Calculated properties

scission of surface-bound C2H5 into surface-bound CH3 and CH2 on the Al/Sc termination of Al3Sc(111)
functional: r2SCAN+rVV10//rev-vdW-DF2
remark: the same calculation in rev-vdW-DF2 missed its lab check
activation barrier from the adsorbed reactant: 1.92 eV

bulk solid La2O3 (space group P-3m1), etch reaction 1/2 La2O3(s) + 3 HCl(g) + 2 PMe3(g) → LaCl3(PMe3)2(g) + 1.5 H2O(g)
functional: RPBE//r2SCAN+rVV10
remark: only r2SCAN+rVV10 has a lab check's verdict; the last uptake includes an O atom's return to its site
overall reaction energy per atom removed: -1.99 eV

interstitial hydrogen in amorphous indium gallium zinc oxide (In:Ga:Zn = 10:1:1), charge -1, with H bonded to Zn at 1.78 Å, In at 1.92 Å, and 2.50 Å from the nearest O
functional: r²SCAN
remark: a learned potential made the glass; this method's wavenumbers just missed their lab check
highest harmonic wavenumber of H: 1257 cm-1
Bader charge of H: -0.45 e

monoclinic ZrO2, space group P21/c, with Zn on 3.12% and W on 3.12% of cation sites, stress-free, one quasi-random Zr30ZnWO64 cell
functional: r2SCAN+rVV10
remark: not checked against measurements
Hill bulk modulus: 162 GPa
Hill shear modulus: 89 GPa

ZrCl4 on the clean Ta-terminated (0001) surface of θ-TaN, coverage 1.12 per nm², intact
functional: rev-vdW-DF2
remark: the same calculation in r2SCAN+rVV10 missed its lab check; partly dissociated, with a bond stretched by over 18%; the surface is metastable, as it has a lower form; at best metastable, as a reacted form is lower in r2SCAN+rVV10
adsorption energy (negative if bound): -3.56 eV

SiO2/Si0.75Ge0.25(001) interface with the Si0.75Ge0.25 strained to Si, Si dangling bond (backed by two Si and one Ge, a model of the Pb1 centre) near the interface, 1.0 Å into the Si0.75Ge0.25 from interface 1, total charge +1, reaction: Si-H → bare Si + H in a nearby bond
functional: HISS + transition-state theory with a kT/h prefactor
remark: one path at one site in one model; the same calculation in HSE06 missed its lab check
log10 of the zero-point-corrected reverse rate per second (at 125 °C): 4.7
log10 of the zero-point-corrected reverse rate per second (at 400 °C): 8.3

SiF3N(CH3)2* → SiF2N(CH3)2* + F* on the Si-terminated TaSi2(10-12) surface
functional: RPBE//rev-vdW-DF2
remark: not checked against measurements
reaction energy (each species adsorbed separately): -0.60 eV

Al/Ni-terminated NiAl(110) with one Ni atom 2.1 Å below the surface replaced by F
functional: rev-vdW-DF2
height of F above the clean surface's top atoms: -2.03 Å
displacement of F from the lattice site: 0.67 Å
distance from F to the nearest Al: 1.97 Å
Bader charge of F: -1.01 e
largest displacement of a host atom: 0.29 Å

Ru(CO)4 + H2O⁺ product channel in the gas-phase dissociation of Ru(CO)4(OH2)⁺
functional: ωB97M-V//ωB97X-D3(BJ)
remark: not checked against measurements
dissociation energy at 0 K: 6.07 eV

Ge–Si bond cleavage in Ge(SiH3)(OH)2-SiH3 (a cluster model of SiGe) by F⁻ in aqueous solution, 4 further explicit waters, etchant at 1 mol/L, associative path
functional: ωB97M-V/C-PCM//B3LYP-D4
remark: this method missed its lab check; ωB97M-V's barriers for Ge and SiGe are far above those from measured etch rates
Gibbs energy barrier at 25 °C (largest rise from the reactants or any minimum reached first): 120.0 kJ/mol
log10 of the Eyring rate per bond in s⁻¹ (25 °C, 1 mol/L of etchant): -8.2

pristine W(110), HfCl4 adsorbed on a full inhibitor layer of bis(dimethylamino)dimethylsilane (bound by SiMe2(NMe2)2 → SiC4H12N* + C2H6N*; 1.3 per nm²), less one molecule per cell,, 1.48 nm² cell, gas at 10 Pa
functional: transition-state theory on optB88-vdW//r2SCAN+rVV10
remark: not checked against measurements; with estimated vibrations
log10 of the equilibrium fractional coverage by the intact molecule, ignoring reactions (250 °C): 0.0

amorphous In-Ga-Zn-O (In:Ga:Zn = 2:2:1), O atom (of a hydroxyl; neighbours Ga at 1.83 Å (which has 4 O), In at 2.16 Å (6 O); H at 1.004 Å; 1.0 Å from the defect) at interstitial H (charge +1; as a hydroxyl; nearest metals Ga at 2.3 Å, Ga at 2.5 Å, Ga at 2.6 Å, In at 2.7 Å and In at 3.5 Å)
functional: LAK on r2SCAN geometries
remark: such values missed their lab check; a learned potential made the glass; includes a lasting rearrangement of the glass
quadrupole coupling C_Q of ¹⁷O: 5.30 MHz
field-gradient asymmetry η: 0.72

ZnEt2 adsorbed on bare amorphous InGaZnO4, coverage 0.86 per nm², reacted: split into ZnC2H5 (on O) and C2H5 (on In), 1 Zn-C bond opened
functional: rev-vdW-DF2//r2SCAN+rVV10
remark: not checked against measurements; one small patch, and a learned potential made the glass; other products may be lower
reactive adsorption energy from the gas (negative if exothermic): -2.41 eV

pristine Ir(111) surface, etch step NF3(g) → F (on 1 Ir) + NF2 (on 1 Ir) (NF3 breaking its N-F bond), 1.02 nm² cell
functional: RPBE//r2SCAN+rVV10
remark: not checked against measurements
activation barrier (from the adsorbed state): 0.06 eV
transition-state energy (relative to the separated reactants): 0.55 eV
reverse barrier: 1.60 eV
overall barrier (largest rise from any state to a later one): 0.55 eV

the gas-phase dissociative electron attachment e⁻ + CoFCl → CoCl + F⁻
functional: B2GP-PLYP-D3(BJ)//ωB97X-D3(BJ)
remark: not checked against measurements; spin-contaminated; an electronic state is unsure
thermochemical threshold energy at 0 K: 2.13 eV

amorphous Ga2O3, Ga atom (bonded to 4 O; 3.18 Å from the defect) at an O vacancy (charge +2; the missing O was bonded to 3 Ga; nearest metals Ga at 2.4 Å, Ga at 2.4 Å, Ga at 3.0 Å, Ga at 3.2 Å and Ga at 3.5 Å)
functional: HSE06 on r2SCAN geometries
remark: such values missed their lab check; a learned potential made the glass; includes a lasting rearrangement of the glass
quadrupole coupling C_Q of ⁷¹Ga: 17.5 MHz

Al2O3(0001) (α phase, clean surface), F atom (in C2F3O2; bonded to C, and to Al of the surface) of reacted CF3COOH (split into C2F3O2 (on Al) and H (on O)), coverage 0.73 per nm²
functional: PBEsol ΔSCF on r2SCAN+rVV10 geometries
remark: not checked against measurements; other products may be lower
core-level F 1s binding-energy shift (relative to F bonded to C in gaseous CF3COOH): -0.95 eV

N_i at the Σ5 (310)[001] STGB of CsCl-type RhAl, one solute atom per 0.84 nm²
functional: r²SCAN
remark: not checked against measurements
Rice-Wang change in the work of separation per solute atom (negative if embrittling) (solute at its most stable site on either fracture surface): -0.40 eV
change in the work of separation per area (solute at its most stable site on either fracture surface): -0.08 J/m²
free-surface segregation energy from an interstitial site in bulk RhAl (negative if bound) (solute at its most stable site on either fracture surface): -3.15 eV

tantalum monocarbide (TaC) (space group Fm-3m), vacancy-assisted silver migration, on Ta's site, paired with a vacancy of Ta
functional: r²SCAN
remark: this method missed its lab check
activation energy of diffusion at a fixed vacancy concentration: 4.71 eV

P21/c Hf0.5Zr0.5O2 with 6.25% of the cations replaced by Sc, charge-balanced by O vacancies at 1.56% site concentration, clamped to the polar phase's (001) plane at +1% biaxial strain, in its own lowest orientation, one quasi-random Hf15Zr15Sc2O63 cell
functional: r²SCAN
remark: not checked against measurements
energy relative to the polar Pca21 film: -49.6 meV per formula unit

gas-phase silylation reaction MoO2Br2 + Si2H6 → MoO2(SiH3)Br + SiH3Br
functional: PW6B95-D3(BJ)//ωB97X-D3(BJ)
remark: not checked against measurements; DFT didn't confirm the whole path; part of the path wasn't followed, so the barrier may be higher
transition-state enthalpy at 298 K (relative to the separated reactants, singlet path): 113.1 kJ/mol

rutile TiO2 with 1 Ti replaced by Ba and 2 by Ta in a supercell of 16 formula units, lowest arrangement found, stress-free, space group P1
functional: HSE06 on r2SCAN+rVV10 geometries
remark: not checked against measurements; the rutile cell is partly reconstructed; the rutile cell can't hold a distortion that may lower it
calculated band gap: 3.6 eV

rutile cell of 8 TiO2 formula units with 1 Ti replaced with Bi and 1 H inserted interstitially, lowest arrangement found, stress-free, space group P1, the ideal rutile cell's axes a ≤ b, single domain at 0 K and fixed strain
functional: r2SCAN+rVV10 with PBEsol's Born charges and ε∞
remark: this method missed its lab check; the cell is polar, so this may be a frozen ferroelectric's response; undoped rutile TiO2 comes out much too soft
mean static permittivity: 59.5
static permittivity along a: 50.7
static permittivity along b: 56.0
static permittivity along c: 71.6

gas-phase dissociative ionization e⁻ + TiF3(NMe2) → TiF3⁺ + NMe2 + 2 e⁻
functional: r2SCAN-D4//ωB97X-D3(BJ)
remark: not checked against measurements
thermochemical threshold energy at 0 K: 12.32 eV

Ag(100) + 18.1 Cl/nm² (adsorbed on the bare surface), 1.33 nm² cell
functional: r2SCAN+rVV10
remark: a rebuilt layer, which a real surface needn't reach
mean Bader charge before the modification (surface Ag bonded to 2 Cl of the added atoms): 0.02 e
mean Bader charge after the modification (surface Ag bonded to 2 Cl of the added atoms): 0.23 e
mean length of the intact back bonds to Ag before the modification (surface Ag bonded to 2 Cl of the added atoms): 2.884 Å
mean length of the intact back bonds to Ag after the modification (surface Ag bonded to 2 Cl of the added atoms): 2.882 Å

SiF2I2 adsorbed on Ni/Si-terminated NiSi(111)
functional: rev-vdW-DF2
remark: this method missed its lab check
adsorption energy (negative if bound): -0.57 eV
formation energy (against HF(g), SiH4(g), HI(g) and H2(g)): -4.33 eV

surface reaction Zn(C2H5)2F(ads) + RuOF3(ads) → RuO(C2H5)F3(ads) + Zn(C2H5)F(ads) on Ru(0001)
functional: rev-vdW-DF2
remark: this method missed its lab check; further bonds break past the saddle
activation barrier from the separately adsorbed reactants: 0.67 eV

clean tantalum (110) surface, ordered monolayer of the phosphonic acid C10H6F17O3P (R-PO(OH)2 → RPO3H* + ½ H2, R = 1H,1H,2H,2H-perfluorodecyl)
functional: optB88-vdW on rev-vdW-DF2 geometries
remark: not checked against measurements; a small difference, which magnifies errors
reaction energy per added molecule (on going from 2.61 to 3.26 per nm², negative if favourable): -3.6 eV
reaction energy per added molecule (on going from 3.26 to 3.72 per nm², negative if favourable): -4.7 eV

amorphous In-Ga-Zn-O (In:Ga:Zn = 3:1:1), In atom (bonded to 6 O; 3.57 Å from the defect) at an O vacancy (charge +2; the missing O was bonded to 3 In and 1 Ga; nearest metals Ga at 2.1 Å, In at 2.5 Å, In at 2.5 Å, In at 2.7 Å and In at 3.3 Å)
functional: HSE06 on r2SCAN geometries
remark: such values missed their lab check, which had only other elements; a learned potential made the glass
quadrupole coupling C_Q of ¹¹⁵In: -218 MHz

vacancy of Se beside a vacancy of Se across the layer in free-standing monolayer SnSe (puckered)
functional: rev-vdW-DF2
remark: depends on the cell's size; not checked against measurements
binding energy (positive if they attract) (between neutral defects): 0.15 eV

3C-silicon carbide (space group F-43m), palladium dopant on a silicon site (Pd(Si)), charge +2, no free-carrier scattering, 1e20 defects/cm³
functional: PBEsol (partly with r2SCAN force constants) + T-matrix and Boltzmann transport
remark: the same calculation in r2SCAN missed its lab check on dopants that give free carriers; from a small supercell, whose images affect the defect strongly
mean phonon-defect scattering rate from the mass change alone (2 THz): 0.75 ns⁻¹
mean phonon-defect scattering rate from the mass change alone (3 THz): 6.0 ns⁻¹
mean phonon-defect scattering rate from the mass change alone (4 THz): 42 ns⁻¹
mean phonon-defect scattering rate from the mass change alone (6 THz): 280 ns⁻¹
mean phonon-defect scattering rate from the mass change alone (8 THz): 78 ns⁻¹
mean phonon-defect scattering rate from the mass change alone (12 THz): 60 ns⁻¹

W-doped anatase TiO2 (2 W on Ti sites and 1 Ti vacancy per 8 formula units), lowest arrangement found, stress-free, space group P2, the ideal anatase cell's axes a ≤ b, single domain at 0 K and fixed strain
functional: GGA-PBEsol
remark: the same calculation in r2SCAN+rVV10 missed its lab check; the field probably drives it into or near another form; the cell is polar, so this may be a frozen ferroelectric's response
permittivity between fields of ±1 MV/cm (along b): 64.6
polarization induced by 1 MV/cm (along b, in the stiffer sense): 4.03 μC/cm²
energy density stored at 1 MV/cm (along b, in the stiffer sense): 1.91 J/cm³
polarization induced by 1 MV/cm (along b, in the softer sense): 7.24 μC/cm²
energy density stored at 1 MV/cm (along b, in the softer sense): 4.14 J/cm³